silicon disulfide [C2/m, No. 12] by r2SCAN+D3(BJ) → calculated direct gap Eg,dir 1.331 eV